DFT results

Crystal & Space group & Case & Method & Remark & Result \\
\hline
Mn2Ni3Si & #194 & - & r2SCAN & - & theoretical band gap E_g 0.00 eV \\
Ta3Au2C2 & R-3m & - & r2SCAN & - & heat of formation -0.50 eV/atom \\
K2TiSeS2 & #15 & - & HSE06 & - & theoretical band gap E_g 2.08 eV \\
Sc2CrMo2O12 & #42 & (010) slab & HSE06, as a correction to r2SCAN+rVV10 & - & E_vac − E_VBM (HSE06) 9.76 eV; electron affinity χ of the lowest-energy surface calculated with HSE06 6.99 eV \\
Fe7PtZr8F48 & #12 & - & r2SCAN+U & - & theoretical density 3.61 g cm⁻³ \\
Li53N18H & #156 & (01-11) slab & r2SCAN & may be polar & surface energy γ 0.94 J/m2 \\
trivanadium heptaoxide & #5 & (100) slab & r2SCAN & - & surface energy γ 0.24 J/m2 \\
MoRe2Si5 & #123 & spin polarization neglected & r2SCAN & - & heat of formation -0.37 eV/atom \\
germanium monoarsenide & #12 & (100) slab & r2SCAN & - & surface energy γ 0.05 J/m2 \\
CsAsS6 & #31 & - & r2SCAN+rVV10 & - & shear modulus G 5 GPa; elastic modulus 13 GPa \\
Fe5ZnB2 & #140 & (001) slab & r2SCAN & - & electron work function 4.29 eV \\
Al13AsP10S3 & #143 & - & r2SCAN+rVV10 & - & net spin moment 0.00 μ_B/atom \\